Computed values

[DFT (r2SCAN)] BaIrCuAl5 (space group Imm2): d_NN(Cu–Al) = 2.35 angstrom, d_NN(Ir–Al) = 2.39 angstrom, d_NN(Ba–Cu) = 3.41 angstrom
[DFT (r2SCAN)] Rh2VTi3 (space group Cmmm): average net Bader charge per Ti atom = 1.19 e, average net Bader charge per V atom = -0.20 e, average net Bader charge per Rh atom = -1.69 e
[DFT (r2SCAN)] Cu5Zn2Ge (space group I4/mmm): magnitude of the Ge quadrupole coupling constant = 9.62 MHz, position of the highest-frequency peak in the germanium NQR spectrum = 1.60 MHz
[r2SCAN+rVV10] C24H26CuO4 (space group P-1): average net Bader charge per Cu atom = 1.20 e, average net Bader charge per H atom = 0.04 e, average net Bader charge per C atom = 0.10 e, average net Bader charge per O atom = -1.19 e